With r2SCAN, we obtain for a P atom occupying a Si lattice site (next to 4 Sn) in Ge1 Si1 Sn2 (P3m1) (sublattice concentration 1/8) a mean density of states in a window of roughly ±0.4 eV centred on EF of 0.186 states/eV per atom.
Calculations on a neutral missing S atom in a sheet of niobium(IV) sulfide (supercell of 36 atoms) with PBEsol yield a mean density of states in a window of roughly ±0.4 eV centred on EF of 0.563 states/eV per atom.
Calculations on Cu4 In3 Sn1 (Pmm2) with PBEsol yield a mean density of states in a window of roughly ±0.4 eV centred on EF of 0.329 states/eV per atom.
With PW91, we obtain for a neutral Cu vacancy (next to 10 Au and 2 Cu) in Cu3Au5 (I4/mmm) (32-atom cell) a mean density of states in a window of roughly ±0.4 eV centred on EF of 0.271 states/eV per atom.
With PBE, we obtain for L12 YPt3 (Pm-3m) a mean density of states in a window of roughly ±0.4 eV centred on EF of 0.600 states/eV per atom.
With PBEsol, we obtain for a Mo atom occupying a Ti lattice site in Hf1 N3 Ti2 (P-3m1) (x_Mo = 25%) a mean density of states in a window of roughly ±0.4 eV centred on EF of 0.437 states/eV per atom.
Calculations on C1 Ge3 (P3m1) with PBE+D3(BJ) yield a mean density of states in a window of roughly ±0.4 eV centred on EF of 0.146 states/eV per atom.
Calculations on a N atom occupying a C lattice site (next to 3 Si and 1 Ta) in C2 Si1 Ta1 (P63mc) (x_N = 25%) with AM05 yield a mean density of states in a window of roughly ±0.4 eV centred on EF of 0.493 states/eV per atom.
With rev-vdW-DF2, we obtain for Hf1 N3 Ti1 Zr1 (P3m1) a mean density of states in a window of roughly ±0.4 eV centred on EF of 0.351 states/eV per atom.
Calculations on a Ge atom occupying a Sb lattice site (next to 1 B and 3 Ga) in B1 Ga1 Sb2 (R3m) (x_Ge = 12.5%) with PBEsol (remark: doubtful) yield a mean density of states in a window of roughly ±0.4 eV centred on EF of 0.124 states/eV per atom.
Calculations on C3 N1 Ti2 Zr2 (R3m) with PBEsol yield a mean density of states in a window of roughly ±0.4 eV centred on EF of 0.210 states/eV per atom.
With PBE+rVV10L, we obtain for a neutral Mo interstitial in Mo3ReS8 (Pmm2) (24-atom cell) (remark: doubtful: the cells may differ in a second way, such as a distortion that only some of them made, so their differences needn't come from the stated change) a mean density of states in a window of roughly ±0.4 eV centred on EF of 0.317 states/eV per atom.